Simulation summary

We ran SevenNet-l3i5 (machine-learned potential) on Ta4NbGe3 [I4/mcm] and found that its lowest q = 0 optical phonon frequency ν_opt (minus sign if imaginary) is 63.11 cm^-1. When CaYS2 [P63/mmc] is calculated with SevenNet-0 (machine-learned potential), the lowest q = 0 optical phonon frequency ν_opt (minus sign if imaginary) is 58.60 cm^-1.